Simulation summary

At the r2SCAN on HSE06 geometries level, a pair made of a Sn atom occupying a Si lattice site and a B atom occupying a Si lattice site (SnSi–BSi) in α-quartz silica (charge 0, spin 1/2, about C1 symmetry, nucleus: Si with 4 O at 1.60 to 1.65 Å, 3.11 Å from the atom with the most spin) shows a spin-up minus spin-down electron count in the atom's Voronoi cell of -0.003 electrons.